Calculated properties

Task: estimate the r2SCAN+rVV10 result for ZrCl4 adsorbed on Ge(100)-(2×1) with one SH and one H per dimer, all SH on the same side of the row (molecular adsorption, coverage 0.78 nm⁻²).
Answer: shortest bond length between an Zr atom of the adsorbate and an S atom of the surface 2.86 angstrom and largest Zr-Cl bond length change upon adsorption 0.099 angstrom